DFT results

ScOF (R-3m), (0001) surface
functional: r²SCAN+rVV10
γ$_{surf}$: 0.6 J/m2

BaNaH$_3$ (Imma)
functional: r2SCAN meta-GGA
V/N: 16 Å3/atom